Simulation summary

crystal & space group & functional & D$_{calc}$ [g cm⁻³] & formation energy ΔE$_{cp}$ relative to the most competing phases [meV atom⁻¹] & atomisation energy per atom [eV/atom] & density of states at the Fermi energy [per eV per atom] \\
\hline
tetragonal BaZnSbF & P4/nmm & r2SCAN+rVV10 & 6.02 & -27 & 3.93 & 0.07 \\